Simulation summary

Calculations on the dissociation of TaHF$_2$ into TaF$_2$ and H in the gas phase with r2SCAN-D4//ωB97X-D3(BJ) (remark: not checked against measurements; a ground state's spin is unsure) yield a bond dissociation energy (BDE) at 0 K of 3.13 eV.
Calculations on an In atom (bonded to 5 O; to 6 O without the defect; 3.83 Å from the defect) at interstitial H (charge -1; as a hydroxyl; nearest metals Ga at 2.3 Å, In at 2.5 Å, Ga at 2.6 Å, In at 2.8 Å and Ga at 2.9 Å) in a-InGaZnO (In:Ga:Zn = 1:2:1) with DFT (r2SCAN) (remark: such values missed their lab check, which had only other elements; a learned potential made the glass; it may ionize in a larger cell; metals trap two of the electrons, and in HSE06 such forms are almost never as stable as charge +1; includes a lasting rearrangement of the glass) yield a ¹¹⁵In quadrupole coupling C_Q (eQV_zz/h) of 180 MHz and an EFG asymmetry parameter η of 0.76.
With rev-vdW-DF2, we obtain for SiH$_3$ on F-precovered Mo(110) (10.7 F/nm²) (lateral cell area: 1.12 nm²) (remark: the layer rearranges into a higher form than its reference, and a lower one may exist; an adsorbed state may be short-lived; the layer has a lower arrangement that the search missed) a total net Bader charge summed over the adsorbate atoms of -0.37 e, a change in surface work function after adsorption of 0.12 eV and a highest harmonic wavenumber of the adsorbate of 2172 cm⁻¹.
Calculations on an isolated slab with 6 metal-atom layers built from bulk antipolar Pbca ZrO$_2$ in the (001) orientation (indices based on a 10.1 × 5.3 × 5.1 Å unit cell, bare surfaces) with r2SCAN+rVV10 (remark: not checked against measurements) yield an avg. bond length (cation layer no. 1 from the surface, top/bottom avg.) of 2.066 Å, an avg. bond length (cation layer no. 2 from the surface, top/bottom avg.) of 2.149 Å and an avg. bond length (cation layer no. 3 from the surface, top/bottom avg.) of 2.151 Å.
Calculations on an O atom (bonded to C, and to Ru of the surface; one of 3 alike) of intact adsorbed Mo(CO)6 on bare RuAl (110) substrate (adsorbed at an areal density of 1.00/nm²) with r2SCAN+rVV10 (remark: at best metastable, as a reacted form is lower) yield an O-C bond distance of 1.23 Å, an oxygen–ruthenium bond distance to the surface of 2.19 Å and a height h above the top non-H atom of the adsorbate-free slab of 2.1 Å.
Calculations on solid Ga(PMe3)ClH2 (crystalline molecular solid of P21 symmetry, 2 formula units per primitive unit cell) with r2SCAN-D4//rev-vdW-DF2 (remark: the same calculation in rev-vdW-DF2 missed its lab check on differences between like compounds) yield an energy of sublimation in the static-lattice approximation of 90.8 kJ/mol, a ΔH$_{sub}$(298 K) of 85.8 kJ/mol and a DFT-D4 dispersion term in the electronic sublimation energy of 38.1 kJ/mol.
Calculations on the reaction O-H* + Hf(OtBu)4 → O-Hf(OtBu)3* + tBuOH (Hf(OtBu)4 = tetrakis(tert-butoxo)hafnium) at a full inhibitor layer of trimethoxy(propyl)silane (bound by Si(nPr)(OMe)3 + H* → SiC5H13O2* + CH4O; 2.5 per nm²) on non-crystalline HfO$_2$ with 6.7 surface OH groups per square nanometer (slab cell with a surface area of 1.19 nm²) with rev-vdW-DF2//r2SCAN+rVV10 (remark: not checked against measurements; from a constrained structure, not a true saddle; one patch of a glass that a learned potential made) yield a saddle-point energy relative to the isolated reactants of 4.02 eV and a shift of the transition-state energy by the inhibitor, inhibited less uninhibited surface, each at its best site of 5.52 eV.
With RPBE ΔSCF on r2SCAN+rVV10 geometries, we obtain for a Mo atom (bonded to 6 C) of intact adsorbed Mo(CO)6 on bare NiAl(110) (coverage 1.08 per nm²) (remark: not checked against measurements; at best metastable, as a reacted form is lower; less sure for a transition metal in a compound) a Mo 3d5/2 core-level shift vs. Mo bonded to 6 C in gaseous molybdenum hexacarbonyl (adsorbate-free surface work function added) of -1.52 eV.
With LAK ΔSCF on r2SCAN geometries, we obtain for a Ga atom (neighbours O at 1.84, 1.90, 1.91 and 2.00 Å; nearest metal Ga at 2.88 Å; 2.26 Å from the defect) at an O vacancy (charge +2; the missing O was bonded to 3 Ga; nearest metals Ga at 2.3 Å, Ga at 2.4 Å, Ga at 2.7 Å, Ga at 3.0 Å and Ga at 3.3 Å) in amorphous Ga2O3 (remark: not checked against measurements; a learned potential made the glass; without the cell's charged background, about 0.2 eV higher per unit of positive charge) a Ga 2p core-level binding energy shift relative to the Ga average in the defect-free film of 1.13 eV.
With DFT-PBEsol, we obtain for the band of the C-C stretch of CH3 bonded to C (mixed with the skeletal bend at Ru bonded to C and 9 Ru; one mode per cell) at the reacting site before the step Et* + H* → C2H6 (earlier: C2H6 dissociates at a bond to H) on pristine Ru(0001) (A$_{cell}$ = 1.0 nm²) an average interatomic distance in the bonds that stretch of 1.533 Å.
Calculations on fluorine outdiffusion at the silicon-terminated (111) surface of C54 TiSi$_2$ (axes a < b < c, the most weakly bound atom of an adsorbed layer of 10.3 F atoms/nm² (7 per cell), with the others left on the surface, from its most stable site 2.15 to 4.3 Å deep to that up to 2.15 Å deep) with BEEF-vdW + harmonic transition-state theory on rescaled rev-vdW-DF2 geometries and vibrations (remark: not checked against measurements; the clean surface is partly reconstructed; the layer reconstructs the surface, and other reconstructions may be lower; metastable, as a structure with a displaced host atom lies lower; the saddle leads to a state with a displaced host atom) yield a common logarithm of the first-order rate constant (s⁻¹) at 200 °C of 11.0, a common logarithm of the first-order rate constant (s⁻¹) at 300 °C of 11.4 and a common logarithm of the first-order rate constant (s⁻¹) at 400 °C of 11.6.
Calculations on the etch step CH3F(g) → CH3 (on 1 Si) + F (on 1 Si) (CH3F breaking its C-F bond) on bare Si(100), with buckled dimers (p(2×2)) (1.18 nm² cell) with HSE06-D3(BJ)//r2SCAN+rVV10 (remark: not checked against measurements) yield an intrinsic barrier from the adsorbed state of 0.25 eV, a ΔE$_{TS}$ (relative to the separated reactants) of -0.15 eV, an activation energy of the reverse reaction of 3.45 eV and an effective activation energy E$_a$,eff (largest uphill climb from any state to a later one) of 0.25 eV.
With r2SCAN+rVV10, we obtain for the etch step *TiF3 + *F → TiF4(g) (the Ti is an adatom, and takes F from the terrace) on Ti(0001) with 3.4 F/nm² on the terrace (A = 1.19 nm² per surface cell) (remark: not checked against measurements; r2SCAN+rVV10's magnetism here may be an artefact) a ΔE$_{rxn}$ (to separated products) of 4.24 eV, an E$_{rxn}$ to the adsorbed product state of 0.32 eV and a ΔE$_{des}$ of the gaseous product of 3.91 eV.
Calculations on the gas-phase ion-pair formation e⁻ + nPrSH → CH3CH2CH2S⁺ (rearranged) + H⁻ + e⁻ (parent molecule: 1-propanethiol) with CCSD(T)//ωB97X-D3(BJ) (remark: not checked against measurements) yield a minimum energy thermochemically required for the reaction at 0 K of 9.91 eV.
With PW6B95-D3(BJ)//ωB97X-D3(BJ), we obtain for the bimolecular gas-phase insertion step SiCl$_2$ + MoOCl$_3$ → MoO(SiCl$_3$)Cl$_2$ (remark: the same calculation in ωB97M-V missed its lab check on transition metals' reaction enthalpies) a 298 K reaction enthalpy of -170.4 kJ/mol.
With hybrid DFT (HSE06), we obtain for erbium-doped HfO$_2$ in the polar Pca2_1 phase, Er on 6.25% of cation sites with compensating V_O on 1.56% of O sites (no applied stress, one SQS realization with cell contents Hf$_{30}$Er$_2$O$_{63}$) a direction-averaged clamped-strain static permittivity of 20.9, a static dielectric constant for E ∥ a (long axis), clamped cell of 18.4, a static dielectric tensor component ε$_{22}$ at constant strain of 22.1 and a static dielectric constant along the polar c axis at fixed strain of 22.1.